Calculated properties

According to r2SCAN+D3(BJ), Ta4SeS7 (space group Pm) has an enthalpy of formation of -1.22 eV per atom.
According to PBEsol, rhombohedral Mn₃Si₂ (space group R3̄m) has an enthalpy of formation of -0.30 eV per atom.
According to PBEsol, cubic SrPd₄Ag (space group F4̄3m) has an enthalpy of formation of -0.30 eV per atom.
At the optB88-vdW level, tetragonal BaIrPtGa₂ (space group P4/nmm) (remark: doubtful: it includes the strain energy of another functional's geometry) shows an enthalpy of formation of -0.71 eV per atom.
According to GAM, AlVO4 (space group Cmcm) has an enthalpy of formation of -2.13 eV per atom.
At the HSE06 level, triclinic Pb₇S₂Se₂Te₃ (space group P1̄) shows an enthalpy of formation of -0.52 eV per atom.
At the r2SCAN level, orthorhombic Y₄CSeS (space group Imma) shows an enthalpy of formation of -1.45 eV per atom.
At the LDA level, monoclinic Cs₂Cu₂Cd₂Se₃S (space group Cm) shows an enthalpy of formation of -0.67 eV per atom.